Computed values

crystal & space group & system & theory & remark & substitution energy [eV] \\
\hline
niobium telluride Nb$_{5}$Te$_{4}$ & I4/m & cadmium-for-niobium substitution (12-fold site), 1 in 15 & optB88-vdW & doubtful: it includes the strain energy of another functional's geometry & 2.24 \\
potassium copper selenide KCuSe & P6$_{3}$/mmc & bromine-for-selenium substitution, 1 in 8 & DFT-PBEsol & - & 1.13 \\
indium tin telluride InSn$_{3}$Te$_{4}$ & P4/mmm & germanium-for-tin substitution (site 1 of 2), 1 in 12 & r2SCAN+SOC & doubtful: it includes the strain energy of another functional's geometry & 0.60 \\
AlB2-type YB2 & P6/mmm & P substituting for B, 1 in 16 & DFT-r2SCAN & - & -1.27 \\
La$_{5}$CoSn intermetallic & P4/mmm & gold-for-cobalt substitution, 1 in 4 & DFT-HSE06 & - & -1.93 \\
SrPd$_{2}$Ga$_{5}$ intermetallic & Immm & sodium-for-strontium substitution, 1 in 4 & PET-MAD-S 1.6 (machine-learned potential) & - & 1.75 \\
A15 Ti$_{3}$Au & - & indium-for-titanium substitution, 1 in 24 & DFT-HSE06 & - & 0.70 \\
barium tin oxide Ba$_{4}$Sn$_{3}$O$_{10}$ & I4/mmm & lead-for-tin substitution (site 2 of 2), 1 in 6 & GAM & doubtful: it includes the strain energy of another functional's geometry & 2.70 \\
Hf6PdAs2 & P31m & Zr substituting for Hf (4-fold site), 1 in 18 & DFT-r2SCAN & - & -0.04 \\
magnesium nickel silicide MgNi$_{2}$Si$_{2}$ & I4/mmm & germanium-for-silicon substitution, 1 in 10 & DFT (LDA) & doubtful: it includes the strain energy of another functional's geometry & 0.44 \\
strontium magnesium gold silicide Sr$_{2}$MgAu$_{4}$Si$_{3}$ & P$\bar{4}$m2 & gallium-for-silicon substitution (4-fold site), 1 in 12 & r2SCAN+rVV10 & - & -0.23 \\
gold indium germanide Au$_{5}$InGe & P4/mmm & tin-for-indium substitution, 1 in 4 & DFT-PBEsol & - & 0.27 \\
magnesium zinc sulfide MgZn$_{3}$S$_{4}$ & Cm & mercury-for-zinc substitution (site 1 of 3), 1 in 12 & vdW-DF-C09 & doubtful: it includes the strain energy of another functional's geometry & 1.10 \\
AgCuInGaSe$_{4}$ & I$\bar{4}$ & thallium-for-indium substitution, 1 in 4 & DFT-HSE06 & doubtful: it includes the strain energy of another functional's geometry & 1.10 \\
NbPt$_{2}$ intermetallic & Immm & antimony-for-niobium substitution, 1 in 9 & DFT-r2SCAN & - & 2.38 \\
indium gallium aluminum antimonide InGa$_{2}$AlSb$_{4}$ & I$\bar{4}$2m & silicon-for-aluminum substitution, 1 in 5 & DFT (LDA) & doubtful: it includes the strain energy of another functional's geometry & 0.95 \\